Simulation summary

compound  symmetry  system  theory  remark  result
C$_6$H$_{16}$O$_{14}$  P$\bar{1}$, #2  at a pressure of 1 GPa  G0W0+BSE  -  E$_b$ (lowest direct exciton) 1.221 eV; refractive index at 589 nm including excitonic effects 1.615
Al$_4$ZrTi$_2$O$_{12}$  R$\bar{3}$, #148  uniaxial strain ∥ [11$\bar{2}$0]: -1.5%  r2SCAN  doubtful  electron band mass 2.65 mₑ
ZrTiCo2  P42/mmc  -  PBEsol  -  magnetic moment per atom 0.2 Bohr magnetons per atom
MoW$_3$Rh$_8$  P$\bar{1}$, #2  -  r2SCAN  -  crystallographic density D$_x$ 14.29 g/cm³; mean nearest-neighbour (NN) spacing 2.692 angstrom; a-axis lattice constant 5.505 angstrom; unit cell dimension b 8.450 angstrom; unit-cell edge length c 8.450 angstrom
Ge$_4$S$_2$SeTe  R3m, #160  R3m ordering, 40% unlike pairs  PET-MAD-S 1.6 (machine-learned potential)  -  V/N 23 Å3/atom
Cs$_3$MoO$_3$Cl$_3$  R3, #146  -  HSE06  -  crystallographic density D$_x$ 3.733 g/cm³; mean nearest-neighbour (NN) spacing 2.474 angstrom; a-axis lattice constant 7.464 angstrom; unit-cell edge length c 17.95 angstrom; avg. 1NN shell distance (Cl site) 2.653 angstrom
Mg$_2$Pb$_2$S$_3$Se  Cmm2, #35  -  HSE06  -  calculated E$_g$^dir 1.940 eV; hole effective mass (harmonic mean over directions) 0.516 mₑ
Mn$_3$CdO$_4$  Pmmm, #47  -  MACE-MPA-0 (machine-learned potential)  not the ground state  V/N 12 Å3/atom